## Sb2SSeTe in Pm, #6
PBE+D3(BJ) results
shear modulus (Hill average): 22.08 GPa
Young's modulus (Hill average): 54.52 GPa
Poisson's ratio (Hill average): 0.234

## AuGaGeTe3Se in P1, #1
MACE-MPA-0 (machine-learned potential) results
shear modulus (Hill average): 13.75 GPa
Young's modulus (Hill average): 34.78 GPa
highest zone-centre vibration of the computed cell: 221.4 cm⁻¹
energy of mixing from AuGaGeSe4 and AuGaGeTe4 in the I-4 structure: 0.639 meV/atom

## AlN in P-6m2
rVV10 results
shear modulus (Hill average): 48.69 GPa
Young's modulus (Hill average): 123.9 GPa
elastic constant C11: 408.6 GPa
elastic constant C12: 228.2 GPa
elastic constant C13: 20.18 GPa
elastic constant C33: 27.94 GPa
lab value: AlN (P63mc): shear modulus = 127 GPa (typical polycrystalline ceramic, density 3.23 g/cm3), Young's modulus = 345 GPa (298 K)

## Fe3CoPdNi in Cm
PET-OMat-S (machine-learned potential) results
shear modulus (Hill average): 60.02 GPa
Young's modulus (Hill average): 159.3 GPa
Poisson's ratio (Hill average): 0.327
longitudinal speed of sound in a polycrystal: 5.120 km/s
transverse speed of sound in a polycrystal: 2.594 km/s
elastic Debye temperature: 376.6 K

## In5As4Sb in I-4m2, #119
PET-MAD-S 1.6+D3(BJ) (machine-learned potential) results
shear modulus (Hill average): 23.38 GPa
Young's modulus (Hill average): 61.37 GPa
elastic constant C11: 90.77 GPa
elastic constant C12: 27.55 GPa
elastic constant C13: 44.92 GPa
elastic constant C33: 74.66 GPa

## InGaAl4As6 in C222, #21
PET-OMat-S (machine-learned potential) results
shear modulus (Hill average): 36.30 GPa
Young's modulus (Hill average): 91.16 GPa
highest zone-centre vibration of the computed cell: 366.4 cm⁻¹
energy of mixing from GaAl2As3 and InAl2As3 in the I-4m2 structure: 1.343 meV/atom
Poisson's ratio (Hill average): 0.256
Vickers hardness (empirical estimate): 5.481 GPa

## InGaSSe in R3m, #160
PET-MAD-S 1.6+D3(BJ) (machine-learned potential) results
shear modulus (Hill average): 19.43 GPa
Young's modulus (Hill average): 48.96 GPa
elastic constant C11: 86.27 GPa
elastic constant C12: 25.13 GPa
elastic constant C13: 12.61 GPa
elastic constant C33: 48.72 GPa

## zinc-blende aluminum phosphide in F-43m, #216
CHGNet 0.3.0 (machine-learned potential) results
shear modulus (Hill average): 7.40 GPa
Young's modulus (Hill average): 21.64 GPa
elastic constant C11: 101.7 GPa
elastic constant C12: 89.77 GPa
elastic constant C44: 8.54 GPa
Poisson's ratio (Hill average): 0.462

## In3AlGa2N6 in Cm, #8
PET-OMat-S (machine-learned potential) results
shear modulus (Hill average): 77.08 GPa
Young's modulus (Hill average): 195.8 GPa
highest zone-centre vibration of the computed cell: 681.6 cm⁻¹
energy of mixing from InGaN2 and InAlN2 in the Cm structure: -1.151 meV/atom
Poisson's ratio (Hill average): 0.271
Vickers hardness (empirical estimate): 11.64 GPa

## Ta2Nb3CN4 in I4/mmm, #139
PBEsol results
shear modulus (Hill average): 154.4 GPa
Young's modulus (Hill average): 400.8 GPa
elastic constant C11: 548.2 GPa
elastic constant C12: 349.4 GPa
elastic constant C13: 140.7 GPa
elastic constant C33: 632.1 GPa

## Nb2Si3C5 in Imm2
PET-MAD-S 1.6 (machine-learned potential) results
shear modulus (Hill average): 88.88 GPa
Young's modulus (Hill average): 228.4 GPa
Poisson's ratio (Hill average): 0.285

## CuNiRh4S8 in F-43m, #216
PET-OMat-S (machine-learned potential) results
shear modulus (Hill average): 29.26 GPa
Young's modulus (Hill average): 80.76 GPa
highest zone-centre vibration of the computed cell: 373.1 cm⁻¹
energy of mixing from CuRh2S4 and NiRh2S4 in the Fd-3m structure: 4.665 meV/atom
Poisson's ratio (Hill average): 0.380
longitudinal speed of sound in a polycrystal: 5.201 km/s

## Cu4InGa3O8 in P2/m, #10
PBEsol results
shear modulus (Hill average): 53.25 GPa
Young's modulus (Hill average): 143.5 GPa
Poisson's ratio (Hill average): 0.347

## Mg2Zn3O5 in I-4m2, #119
SevenNet-l3i5 (machine-learned potential) results
shear modulus (Hill average): 41.76 GPa
Young's modulus (Hill average): 112.7 GPa
elastic constant C11: 200.8 GPa
elastic constant C12: 62.74 GPa
elastic constant C13: 111.3 GPa
elastic constant C33: 150.6 GPa

## HfNbO4 in Pc, #7
PET-MAD-S 1.6 (machine-learned potential) results
shear modulus (Hill average): 94.87 GPa
Young's modulus (Hill average): 249.3 GPa
highest zone-centre vibration of the computed cell: 687.9 cm⁻¹
Poisson's ratio (Hill average): 0.314
longitudinal speed of sound in a polycrystal: 6.496 km/s
transverse speed of sound in a polycrystal: 3.385 km/s

## In5Al3AsPSb6 in Pm, #6
PBEsol results
remark: doubtful
shear modulus (Hill average): 24.16 GPa
Young's modulus (Hill average): 62.29 GPa
Poisson's ratio (Hill average): 0.289
Vickers hardness (empirical estimate): 3.649 GPa
longitudinal speed of sound in a polycrystal: 3.992 km/s
transverse speed of sound in a polycrystal: 2.175 km/s